Calculated properties

Formula & Symmetry & System & Theory & Result \\
\hline
Ti3Ru2Al3 & Pmm2 & - & DFT-PBE & longest Al bond length in the first coordination shell 3.210 Å \\
η2-CuAl & - & +4.5% axial strain in the [001] direction & DFT (r2SCAN) & longest Al bond length in the first coordination shell 3.167 Å; average transverse strain -0.955 % \\
InGaAlP3 & Imm2 & - & DFT-PBE & longest Al bond length in the first coordination shell 2.401 Å \\
AlGa2P3 & C222 & (010) plane strained biaxially by -3% & DFT-PBE & longest Al bond length in the first coordination shell 2.354 Å; (010) out-of-plane strain 2.631 % \\
AlInMgO4 & Imma & - & DFT-PBEsol & longest Al bond length in the first coordination shell 1.991 Å \\
GaAl2N3 & Cm & -1% biaxial strain in the (001) plane & DFT-PBE & longest Al bond length in the first coordination shell 1.916 Å; (001) out-of-plane strain 0.677 % \\
AlGa5N6 & Cm & (001) plane strained biaxially by -1.5% & DFT-PBE & longest Al bond length in the first coordination shell 1.905 Å; (001) out-of-plane strain 1.049 % \\
Al2CuAg2 & Immm & (001) plane strained biaxially by -0.5% & DFT-PBE & longest Al bond length in the first coordination shell 2.966 Å; (001) out-of-plane strain 0.354 % \\
AlB3N4 & Pmm2 & 8 GPa & PBE+D3(BJ) & longest Al bond length in the first coordination shell 1.687 Å; change in cell volume -13.12 % \\
AlIn5P6 & Cm & -1.5% axial strain in the [001] direction & DFT (r2SCAN) & longest Al bond length in the first coordination shell 2.425 Å; average transverse strain 0.530 % \\
Al2Ni3Ti3 & Pm & (001) plane strained biaxially by +1% & DFT-PBEsol & longest Al bond length in the first coordination shell 3.036 Å; (001) out-of-plane strain -1.103 % \\
AlAgSeS & I2_12_12_1 & (001) plane strained biaxially by -1% & DFT-PBEsol & longest Al bond length in the first coordination shell 2.389 Å; (001) out-of-plane strain 1.462 % \\
Al2CuAgNi2 & Amm2 & - & DFT-PBEsol & longest Al bond length in the first coordination shell 3.152 Å \\
Al3GaN4 & Cm & (001) plane strained biaxially by -1% & DFT-PBEsol & longest Al bond length in the first coordination shell 1.902 Å; (001) out-of-plane strain 0.710 % \\
TaAlO4 & C2/m & +1.5% axial strain in the [010] direction & DFT-PBE & longest Al bond length in the first coordination shell 1.991 Å; average transverse strain -0.374 % \\
AlB5P6 & Amm2 & 1.5 GPa & rev-vdW-DF2 & longest Al bond length in the first coordination shell 2.172 Å; change in cell volume -4.823 % \\
beta-AlGaO3 & - & (010) plane strained biaxially by +1.2% & DFT-PBE & longest Al bond length in the first coordination shell 2.036 Å; (010) out-of-plane strain -0.545 % \\
AlCo & Pmm2 & -1.5% axial strain in the [001] direction & DFT-PBE & longest Al bond length in the first coordination shell 3.130 Å \\
Sc3InAl2N6 & C2 & -3% uniaxial strain along [001] & DFT (r2SCAN) & longest Al bond length in the first coordination shell 2.153 Å; average transverse strain 0.667 % \\
Al3ScO6 & Cm & (100) plane strained biaxially by +2.4% & DFT (r2SCAN) & longest Al bond length in the first coordination shell 2.096 Å; (100) out-of-plane strain -2.470 % \\
AlGa2InSb4 & Cm & +1.5% axial strain in the [100] direction & DFT-PBE & longest Al bond length in the first coordination shell 2.728 Å; average transverse strain -0.303 % \\
Al2Ga2GeO8 & Cm & (001) plane strained biaxially by +0.8% & DFT-PBE & longest Al bond length in the first coordination shell 2.016 Å; (001) out-of-plane strain -0.501 % \\
AlSc2N3 & C2/c & (100) plane strained biaxially by +0.5% & DFT-PBEsol & longest Al bond length in the first coordination shell 2.219 Å; (100) out-of-plane strain -0.219 % \\
AlGa4PAs4 & Cm & (001) plane strained biaxially by +0.75% & DFT-PBEsol & longest Al bond length in the first coordination shell 2.458 Å; (001) out-of-plane strain -0.553 % \\